Formula	Symmetry	Functional	Result
PuK₃Rb₂O₆	C2/m	DFT (r2SCAN)	electron effective mass at 4° from [10−1] 19 m_0; electron effective mass at 8° from [101] 31 m_0
CrMn₃Li₂O₈	C2/m	r2SCAN+U	effective mass of conduction electrons along a direction inclined 3° to the reciprocal lattice vector a* 0.84 m_0; electron effective mass along the b axis 0.97 m_0; electron effective mass m_e* at 3° from c 1.0 m_0
HoCaNaBr₆	P-31c	r2SCAN+rVV10	in-plane (ab) electron effective mass 1.1 m_0; m_e*[001] 5.2 m_0
C₉H₈S₃	P2₁2₁2₁	r2SCAN+rVV10	electron effective mass along a 0.94 m_0; electron effective mass along the b axis 9.1 m_0
SnCs₂I₄Br₂	C2/m	r2SCAN+rVV10	electron effective mass along the b axis 0.26 m_0; m_e*[001] 0.27 m_0; effective mass of electrons normal to the (100) plane 0.39 m_0
C₁₀H₁₆Cl₅Cu₃N₄Se₂	C2/c	r2SCAN+rVV10	effective mass of conduction electrons along a direction inclined 14° to the reciprocal lattice vector a* 0.30 m_0; electron effective mass m_e* at 14° from c 28 m_0
Ba6Te2Se3S	C2/m	r2SCAN+rVV10	electron effective mass along the b axis 0.40 m_0; m_e*[001] 0.41 m_0; effective mass of electrons normal to the (100) plane 0.43 m_0
MnNaKCl₄	P2₁/m	r2SCAN+U+rVV10	effective mass of conduction electrons along a direction inclined 5° to the reciprocal lattice vector a* 0.59 m_0; electron effective mass along the b axis 0.63 m_0; electron effective mass m_e* at 5° from c 0.72 m_0
Sr4Ti3Nb2O15	R-3m	DFT (r2SCAN)	in-plane (ab) electron effective mass 0.61 m_0; m_e*[001] 0.64 m_0
LaPO4	I41/amd	DFT (r2SCAN)	in-plane (ab) electron effective mass 11 m_0; m_e*[001] 7.8 m_0
MnPbSr₂Cl₈	P2/m	r2SCAN+U+rVV10	electron effective mass along the b axis 0.77 m_0; electron effective mass m_e* at 5° from c 1.3 m_0; effective mass of conduction electrons along a direction inclined 5° to the reciprocal lattice vector a* 7.6 m_0
Ca2InIrO6	P21/c	DFT (r2SCAN)	m_e*[001] 4.1 m_0; electron effective mass along the b axis 5.7 m_0; effective mass of electrons normal to the (100) plane 9.7 m_0
PrSi₂P₆	Cmc2₁	DFT (r2SCAN)	electron effective mass along a 0.65 m_0; m_e*[001] 0.71 m_0; electron effective mass along the b axis 4.1 m_0
RbInP2Se7	C2	r2SCAN+rVV10	electron effective mass at 4° from [101] 0.60 m_0; electron effective mass at 13° from [10−1] 0.96 m_0; electron effective mass along the b axis 2.1 m_0
PtMnLi₃O₆	C2	DFT (r2SCAN)	effective mass of conduction electrons along a direction inclined 9° to the reciprocal lattice vector a* 3.8 m_0; electron effective mass along the b axis 4.3 m_0; electron effective mass m_e* at 9° from c 7.2 m_0
CsFeCr2O8	C2/m	r2SCAN+U	electron effective mass along the b axis 1.1 m_0; effective mass of conduction electrons along a direction inclined 4° to the reciprocal lattice vector a* 11 m_0; electron effective mass m_e* at 4° from c 35 m_0